First-principles data

| formula | space group | method | remark | alloy formation enthalpy from the I-4 parent compounds Hg2GeSe4 and Mg2GeSe4 [meV atom⁻¹] |
|---|---|---|---|---|
| ordered Mg0.5Hg1.5GeSe4 | C2, #5 | WC | doubtful: it includes the strain energy of another functional's geometry | -0.528 |